{"formula": "Y3TeS2", "sg": "P-3m1", "xc": "PBEsol", "phonon-limited basal-plane resistivity at 300 K [μΩ·cm]": 41.36, "phonon-induced electrical resistivity in the c direction at 300 K [μΩ·cm]": 58.57, "λ": 0.586, "conduction-electron mean free path at 300 K [nm]": 3.742}
{"formula": "WAlS4", "sg": "Cmmm", "xc": "PBEsol", "volume per atom [Å³ per atom]": 19}
{"formula": "La6Al2CO", "sg": "Fm-3m", "xc": "AM05", "DOS near E_F (about ±0.4 eV) [states/eV per atom]": 0.610}
{"formula": "NbSiAs", "sg": "P4/nmm", "case": "-3% biaxial strain in the (110) plane", "xc": "HSE03", "DOS near E_F (about ±0.2 eV) [states/eV per atom]": 0.178, "total energy per atom referenced to zero strain [meV atom⁻¹]": 41.70, "mean in-plane stress σ_∥ (positive = tensile) [GPa]": -14.90}